First-principles data

We ran r2SCAN on r2SCAN+rVV10 geometries on a surface Ir atom (bonded to O and 9 Ir, and to N of the adsorbate; 1.1 Å below the adsorbate-free surface's top heavy atom) beside intact adsorbed aniline on (2×2) phase of fcc-site O on Ir(111) at 1/4 ML coverage (coverage 0.98 × 10¹⁴ cm⁻²) (remark: a bond of the surface opens) and found that its ground-state Bader charge of Ir is 0.34 e and its Bader charge of Ir with the core hole (hole charge included) is 0.17 e.